Computed values

DFT-HSE06 run on F₆IK (space group R3̄m, rhombohedral) finished: calculated band gap = 5.06 eV
DFT-r2SCAN run on CeORuSb (space group P4/nmm, tetragonal), in the unit cell of CeRuAsO finished: calculated band gap = 0.00 eV
DFT-r2SCAN run on CCr (space group Cmcm, orthorhombic) finished: calculated band gap = 0.00 eV
DFT-HSE06 run on Pb₄SeTe₄Zn (space group Cm, monoclinic) finished: calculated band gap = 0.43 eV
DFT-PBEsol run on Ga₂Pu (space group P6/mmm, hexagonal), (112̄0) biaxial strain, ε = +2.25% finished: calculated band gap = 0.00 eV
M06-SX run on Mg2Zn4Se4TeS (space group Cm) finished: calculated band gap = 2.72 eV
DFT-HSE06 run on As₂Ni₄P₂PdRh₃ (space group Pmm2, orthorhombic) finished: calculated band gap = 0.00 eV
DFT-HSE06 run on Cs₂Cu₂Te₄Zr (space group C222, orthorhombic), (001) biaxial strain, ε = -1.5% finished: calculated band gap = 1.95 eV
DFT-PBEsol run on NiPdPtSi₃ (space group Pm, monoclinic) finished: calculated band gap = 0.00 eV
MS-B86bl run on TiIrCo4 (space group F-43m), -1.2% uniaxial strain along [001] (remark: doubtful) finished: calculated band gap = 0.00 eV
PBEsol+SOC run on Al₂CoNi (space group Fm3̄m, cubic) finished: calculated band gap = 0.00 eV
HSEsol run on Al₄Ru₅W (space group P4/mmm, tetragonal) finished: calculated band gap = 0.00 eV
DFT (LDA) run on BiCsSr (space group P4/nmm, tetragonal), at a pressure of 2 GPa finished: calculated band gap = 1.04 eV
HSE06+D3 run on ordered Al₀.₇₅In₀.₂₅SF (space group P3m1, trigonal) finished: calculated band gap = 4.68 eV
rev-vdW-DF2 run on ordered Ge₀.₅Si₀.₅C (space group R3m, rhombohedral), at a pressure of 1.5 GPa finished: calculated band gap = 0.00 eV
DFT-HSE06 run on β-CoH₂O₂ (remark: doubtful: the run may have ended in a false, metastable or unconverged electronic or spin state) finished: calculated band gap = 0.00 eV